DFT results

According to transition-state theory on rev-vdW-DF2//r2SCAN+rVV10, the reaction HfCp(NMe2)3 → Hf(C5H5)(NMe2)2* + NMe2* (HfCp(NMe2)3 = (cyclopentadienyl)tris(dimethylamido)hafnium) at a full inhibitor layer of trimethoxy(propyl)silane (bound by Si(nPr)(OMe)3 → SiC5H13O2* + CH2O* + ½ H2; 2.0 per nm²) on clean W(110) surface (1.48 nm² cell, gas at 10 Pa) (remark: not checked against measurements; from a constrained structure, not a true saddle; the inhibitors move aside, over an unknown barrier; with estimated vibrations) has a log10 of the rate constant of the reaction from the adsorbed state in s⁻¹ (250 °C) of -31.1.